First-principles data

compound & case & functional & remark & total reaction energy of the layer divided by its number of molecules [eV] & reaction energy for re-adsorption of the most weakly bound molecule [eV] \\
\hline
amorphous SiO$_2$ with 4.1 OH/nm² & full inhibitor layer of aniline (bound by aniline + OH* → C6H6N* + H2O), 1.45 nm² slab cell, inhibitor loading 3.4 molecules/nm² & r2SCAN+rVV10 & this method missed its lab check on layers' densities and losses; one patch of a glass that a learned potential made; the full layer is unfavourable at 200 °C and 100 Pa; the slab has a lower form; this layer may not form & 0.20 & 0.29 \\